Computed values

Crystal; Space group; System; Functional; Remark; Result
loss of one H atom from adsorbed CH2CNHC to the Co/Si-terminated CoSi(100) surface, leaving CH2CNC* and H*; -; -; RPBE//rev-vdW-DF2; -; E_a from the adsorbed reactant 1.40 eV
gaseous OsOCl⁺; -; triplet, cation of: chlorooxoosmium; r2SCAN-D4//ωB97X-D3(BJ); "the singlet is spin-contaminated, so the true gap may differ much; a ground state's spin is unsure"; relative electronic energy of the singlet (triplet = 0) 0.17 eV
alpha-quartz SiO2; -; pair made of substitutional Mg on the Si site and substitutional Mg on the Si site, charge state 0; r²SCAN; -; "net Bader charge of one oxygen atom located 2.8 Å from the centre of the defect -0.73 e; net Bader charge of one silicon atom located 3.5 Å from the centre of the defect 3.22 e; net Bader charge of one silicon atom located 3.7 Å from the centre of the defect 3.21 e; net Bader charge of one silicon atom located 3.8 Å from the centre of the defect 3.22 e; net Bader charge of one oxygen atom located 3.8 Å from the centre of the defect -1.61 e; net Bader charge of one oxygen atom located 4.3 Å from the centre of the defect -1.61 e"
a-TiO2 with an OH site density of 4.1 sites/nm²; -; "reaction [C4H11O3P]* + Ru(tmm)(CO)3 → [C4H11O3P]Ru(tmm)(CO)2* + CO (Ru(tmm)(CO)3 = tricarbonyl(trimethylenemethane)ruthenium) at a full inhibitor layer of butylphosphonic acid (bound by BuPO3H2 + OH* → PC4H10O3* + H2O; 3.4 per nm²), 1.46 nm² supercell, gas pressure 10 Pa"; transition-state theory on rev-vdW-DF2//r2SCAN+rVV10; "not checked against measurements; one patch of a glass that a learned potential made; the separated products may be too high; with estimated vibrations"; "activation energy from the local Arrhenius slope for gaseous product desorption at 250 °C 0.18 eV; log10 of the desorption rate constant of the gaseous product in s⁻¹ at 250 °C 12.6"
the reaction cyclo[C(CH2CH3)CH2CH2CHCH]* → EtCpH* + H* on Al/Ir-terminated IrAl(110); -; EtCpH: 1-ethylcyclopentadiene; rev-vdW-DF2; "this method missed its lab check; the barrier may be too low, as DFT didn't follow the whole path"; E_a from the adsorbed reactant 0.61 eV
α-Al2O3; R-3c, #167; substitutional Fe on the Al site, charge -2, spin 3/2, about C3 symmetry, nucleus: O with 3 Al at 1.77 to 1.87 Å and 1 Fe at 2.02 Å, 2.02 Å from the atom with the most spin, mean of 3 alike; HSE06; -; "¹⁷O principal hyperfine coupling constant (smallest in magnitude) -5.01 MHz; principal component of A(¹⁷O) with the second-largest magnitude -5.63 MHz; ¹⁷O A-tensor eigenvalue of largest magnitude -9.73 MHz; core contribution to the ¹⁷O Fermi contact term 0.54 MHz"
Si; -; Si vacancy, net magnetization 0 μB (q = 0), 1 μB (q = -1); HSE06; "the spin is unsure; such barriers missed their lab check, and real ones can be far lower"; "Marcus barrier for conduction-band electron capture by the 0 charge state 0.03 eV; ΔE_b for h⁺ capture (Marcus), initial charge state -1 0.40 eV"
amorphous Si3N4 slab terminated by F (4.3 per nm²) and NH (4.3 per nm²); -; reaction Mo(CO)6 → MoC6O6* (in which the surface's Si-N bond parts), 1.16 nm² supercell, gas pressure 10 Pa; transition-state theory on ωB97M-V//r2SCAN+rVV10; "r2SCAN+rVV10 missed its lab check on sticking probabilities; its edge-sharing tetrahedra may be unusually reactive; one patch of a glass that a learned potential made; the slab has a lower form; with estimated vibrations"; "lg(r_net / s⁻¹) per site, competing pathways excluded, T = 150 °C -20.2; lg(r_net / s⁻¹) per site, competing pathways excluded, T = 250 °C -16.3; lg(r_net / s⁻¹) per site, competing pathways excluded, T = 350 °C -13.7; lg(r_net / s⁻¹) per site, competing pathways excluded, T = 450 °C -11.9"
Mo(110) surface reaction step MoO2F2(s) + Si(CH3)3(s) → MoO2F(s) + SiF(CH3)3(s), with (s) denoting an adsorbed surface species; -; -; r2SCAN+rVV10//rev-vdW-DF2; this method puts whole depositions too far uphill; reaction energy E_rxn, non-interacting separate adsorbates 0.33 eV
Ge(100)-2×1 with both atoms of every dimer capped by a single H; -; reaction Ge-H* + InMe3 → Ge-InMe2* + CH4 (ligand exchange on a hydrogen-ended surface), A = 1.28 nm² per surface cell; transition-state theory on ωB97M-V//r2SCAN+rVV10 with a CCSD(T) cluster correction; not checked against measurements; "log10 of the rate in s⁻¹ per unoccupied site for gas-phase reactant at 1 Torr crossing the barrier at 100 °C -7.1; log10 of the rate in s⁻¹ per unoccupied site for gas-phase reactant at 1 Torr crossing the barrier at 200 °C -5.6; log10 of the rate in s⁻¹ per unoccupied site for gas-phase reactant at 1 Torr crossing the barrier at 300 °C -4.6; log10 of the rate in s⁻¹ per unoccupied site for gas-phase reactant at 1 Torr crossing the barrier at 400 °C -3.8; log10 k (s⁻¹) for barrier crossing from the adsorbed state, 100 °C -2.3; log10 k (s⁻¹) for barrier crossing from the adsorbed state, 200 °C 0.8"
wurtzite AlN doped with 25% Sc on the cation sites; -; 0 GPa, Al36Sc12N48 quasirandom supercell, single configuration; HSE06 on r2SCAN+rVV10 geometries; this method missed its lab check; calculated band gap (counting any defect levels) 4.81 eV
RuSi; Pm-3m, #221; under uniaxial tension along [110], all other stress components relaxed; r²SCAN; past the first instability in r2SCAN; "transverse strain perpendicular to the loading direction and to [001] at 22.5% tensile strain -6.5 %; transverse strain perpendicular to the loading direction and to [001] at 25% tensile strain -6.9 %; transverse strain perpendicular to the loading direction and to [001] at 27.5% tensile strain -7.2 %; transverse strain perpendicular to the loading direction and to [001] at 30% tensile strain -7.5 %"
isolated neutral Li–Ta atom pair; -; lowest state found, classical two-body scattering using the repulsive portion of V(R), COM collision energy; scalar-relativistic r2SCAN; not checked against measurements; "momentum-transport cross section for collisions at 100 eV 2.10 Å²; momentum-transport cross section for collisions at 300 eV 1.13 Å²; momentum-transport cross section for collisions at 1000 eV 0.511 Å²; momentum-transport cross section for collisions at 3000 eV 0.216 Å²"
Co adatom on Si-terminated fluorite CoSi2(311); -; ideal surface with the energetically preferred termination; PBEsol; "not checked against measurements; its lowest form is Si vacancy plus Si adatom plus Co adatom; this ideal face wouldn't be stable in equilibrium"; E_f^eff at 300 °C (relative to stoichiometric bulk) 0.59 eV
the gas-phase dissociation MoOCl(OH) → MoCl(OH) + O; -; -; CCSD(T)//ωB97X-D3(BJ); "not checked against measurements; some of this molecule's thresholds have a large triples correction"; dissociation energy at 0 K 6.82 eV
aqueous reaction HCl + [Si(OH)3(OGa(OH)3)]⁻ → Si(OH)4 + [GaCl(OH)3]⁻; -; 1 M undissociated species in pure water, implicit solvent only; PBE0-D3(BJ)/SMD//B3LYP-D4; checked against only a few measurements; ΔG at 25 °C -61.1 kJ mol⁻¹